Simulation summary

Q: What does HSE06 give for Y_Hf-C_O in monoclinic hafnium(IV) oxide (charge 0, spin 1/2, on the O site with 3 Hf at a mean 2.08 Å, about C1 symmetry, nucleus: O with 3 Hf at 2.06 to 2.09 Å, 2.76 Å from the atom with the most spin)?
A: The spin-up minus spin-down p occupation in the atom's PAW sphere is 0.021 electrons.